1. hexagonal MgFe6P4 (P-6m2), neutral Fe vacancy defect (4-fold site), vs. pure elements, 33 atoms/cell: r²SCAN formation energy 0.61 eV
2. tetragonal CuCd6InO8 (P-42m), neutral O vacancy defect (next to 3 Cd and 1 In), vs. pure elements, 32 atoms/cell: MACE-MPA-0 (machine-learned potential) formation energy 2.86 eV